Simulation summary

Crystal; Symmetry; Case; Method; Volume per atom [Å3/atom]
Pb2ScLiO6; R3; +1.6% uniaxial strain along [11-20]; GGA-PBEsol; 12.6
MgTaIr2; I4/mmm; -; PET-OMat-S (machine-learned potential); 15.7
Zn2Cu4Y; I4/mmm; -; SevenNet-0 (machine-learned potential); 15.1
HgCd4SeTe4; Imm2; -; GGA-PBEsol; 33.0
Cd4ZnS2Te3; R3m; -; r2SCAN meta-GGA; 29.8
Ga2Cu3Ni; P-3m1; -; HSE06 hybrid DFT; 13.0
NiCa4; Pm-3m; -; MACE-MPA-0 (machine-learned potential); 35.2
Al3AuLa; I4mm; -; GGA-PBEsol; 20.4